DFT results

We ran GGA-PBEsol on Ta at the Σ9 (114)[1-10] symmetric tilt grain boundary in fcc Cu (one solute atom per 1.08 nm²) (remark: the same calculation in r2SCAN missed its lab check) and found that its segregation energy from a substitutional site in bulk Cu (negative if bound) (most stable site) is -0.60 eV.